First-principles data

## Mo (110), bare, reaction MoCp2H2 → MoH(C5H5)2* + H* (MoCp2H2 = bis(cyclopentadienyl)dihydridomolybdenum) at a full inhibitor layer of acetylacetone (enol) (bound by Hacac → C5H7O2* + ½ H2; 3.3 per nm²), 1.54 nm² periodic slab, gas held at 10 Pa
transition-state theory on r2SCAN+rVV10 results
remark: not checked against measurements; a structure isn't fully relaxed; from a constrained structure, not a true saddle; the top may be a constrained point on the way into the layer; with estimated vibrations
log10 of the prefactor of the reaction from the adsorbed state in s⁻¹ (250 °C): 11.9
log10 of the rate constant of the reaction from the adsorbed state in s⁻¹ (250 °C): -44.3

## AlCl(ads) on Al3Ti(110) with Al termination
optB88-vdW//rev-vdW-DF2 results
remark: the same calculation in rev-vdW-DF2 missed its lab check on binding energies
harmonic free energy of adsorption at 10 Pa (200 °C): -0.82 eV
harmonic free energy of adsorption at 10 Pa (300 °C): -0.59 eV
harmonic free energy of adsorption at 10 Pa (400 °C): -0.37 eV